Calculated properties

clean (0001) facet of Ru, reaction RuCpEt(CO)2 → C9H9O2Ru* + H* (by C-H scission; RuCpEt(CO)2 = dicarbonyl(cyclopentadienyl)(ethyl)ruthenium) at a full inhibitor layer of butanethiol (bound by BuSH → C4H9S* + ½ H2; 5.7 per nm²), less one molecule per cell,, supercell area of 1.57 nm² by r2SCAN+rVV10 (remark: an unconfirmed saddle) → QTAIM charge of the reacting C atom at the transition state -0.29 e, QTAIM charge of the reacting H atom at the transition state 0.04 e